[transition-state theory on HSE06-D3(BJ)//r2SCAN+rVV10] OH-terminated amorphous HfO2 (6.7 OH nm⁻²), reaction Hf(NMe2)4 → HfC8H24N4(H)* (in which the surface's O-H bond parts, with what it took from the surface in brackets; Hf(NMe2)4 = tetrakis(dimethylamido)hafnium) at a full inhibitor layer of 1-hexyne (bound by BuCCH + OH* → C6H9* + H2O; 5.0 per nm²), 1.19 nm² slab cell, gas phase at 10 Pa (remark: not checked against measurements; a higher saddle may lie on the way; an unconfirmed saddle; one patch of a glass that a learned potential made; the inhibitors move aside, over an unknown barrier; with estimated vibrations): activation energy for reaction out of the adsorbed state from the Arrhenius equation at 250 °C = 2.99 eV, log10 of the rate constant from the adsorbed state in s⁻¹ at 250 °C = -18.9, base-10 logarithm of the per-site forward rate in s⁻¹ at 250 °C, assuming no reverse reaction = -30.3